First-principles data

Calculations on the ScMoB<sub>2</sub> (010) surface in Amm2, no. 38 (slab thickness = 8.1 Å) with rev-vdW-DF2 yield a work function Φ of 3.7 eV.

Calculations on a (111) film of tantalum dihydride (around 10 angstroms thick, outermost hydrogen swapped out for oxygen) with HSE06 yield a work function Φ of 4.9 eV.

With HISS, we obtain for the In<sub>8</sub>Al (100) surface in I4/mmm, no. 139 (slab thickness = 5.1 Å) a work function Φ of 4.2 eV.

With r²SCAN, we obtain for the (10-10) surface of MgYTl in P-62m (19.4 Å film) a work function Φ of 3.4 eV.

With r²SCAN, we obtain for a (010) film of indium monobismuthide (approximately 8 Å thick, indexed in the ordered unit cell, with Al on the outermost In sites) a work function Φ of 4.2 eV.

With r²SCAN, we obtain for a (10-11) film of CoNi<sub>2</sub>Al<sub>2</sub> (approximately 9 Å thick, indexed in the ordered unit cell, with Cu on the outermost Al sites) (remark: doubtful) a work function Φ of 4.5 eV.

Calculations on the Co<sub>3</sub>Cu<sub>4</sub> (110) surface in Imm2, no. 44 (slab thickness = 10.1 Å) with BLYP yield a work function Φ of 4.5 eV.

Calculations on the UReB<sub>4</sub> (010) surface in Cmmm, no. 65 (slab thickness = 9.3 Å) with MS1 yield a work function Φ of 3.1 eV.

With WC, we obtain for a (001) film of Sr<sub>5</sub>Sn<sub>2</sub> (thickness ≈ 8 Å) a work function Φ of 2.9 eV.

With PBEsol, we obtain for the Sc<sub>8</sub>AgGa<sub>2</sub> (110) surface in C2/m, no. 12 (slab thickness = 13.3 Å) a work function Φ of 3.3 eV.

With optB88-vdW, we obtain for the (110) surface of NbMoN in P4/nmm (8.7 Å film) a work function Φ of 4.2 eV.

Calculations on Bi<sub>V</sub> in a sheet of HfVS<sub>2</sub>Se<sub>2</sub> (sublattice concentration 1/6) with r²SCAN yield a work function Φ of 6.0 eV.

With HSE06, we obtain for the CaY<sub>2</sub>Ag<sub>6</sub> (10-10) surface in P6/mmm, no. 191 (slab thickness = 21.0 Å) a work function Φ of 3.7 eV.

Calculations on the Sr<sub>2</sub>ZnGeN (010) surface in P2<sub>1</sub>/m, no. 11 (slab thickness = 5.6 Å) with PBEsol yield a work function Φ of 2.6 eV.

With r²SCAN, we obtain for the Sc<sub>4</sub>GaAlN<sub>2</sub> (11-20) surface in P-6m2, no. 187 (slab thickness = 4.8 Å) a work function Φ of 3.2 eV.

Calculations on the L12 Pd<sub>3</sub>Ag (111) surface (slab thickness = 11.3 Å) with PBEsol yield a work function Φ of 5.2 eV.

With HSE06, we obtain for the (110) surface of ZnInSn in F-43m (4.6 Å film) a work function Φ of 4.1 eV.

Calculations on a (10-10) film of TiV<sub>2</sub> (around 13 angstroms thick, outermost vanadium swapped out for tantalum) with HSEsol yield a work function Φ of 4.1 eV.

Calculations on the Y<sub>3</sub>AsS<sub>2</sub> (11-20) surface in P-3m1, no. 164 (slab thickness = 5.9 Å) with r2SCAN+SOC yield a work function Φ of 2.9 eV.

Calculations on the Ti<sub>5</sub>NbAl<sub>6</sub> (001) surface in Immm, no. 71 (slab thickness = 17.8 Å) with rev-vdW-DF2 yield a work function Φ of 4.2 eV.

Calculations on the (110) surface of TiIrCoAl in P4mm (6.4 Å film) with r²SCAN yield a work function Φ of 4.8 eV.

With r²SCAN, we obtain for the La<sub>4</sub>AgZn<sub>2</sub>Al (10-10) surface in R-3m, no. 166 (slab thickness = 7.6 Å) a work function Φ of 2.9 eV.

With r²SCAN, we obtain for the Hf<sub>2</sub>Pt<sub>2</sub>AlSb (110) surface in I-42d, no. 122 (slab thickness = 8.8 Å) a work function Φ of 4.1 eV.

Calculations on the (11-20) surface of PdCu2Sn2 in P-6m2 (6.6 Å film) with PBEsol yield a work function Φ of 4.6 eV.